DFT results

Y8Ge5Bi [I-4] by r²SCAN -> Fermi-level density of states 0.50 per eV per atom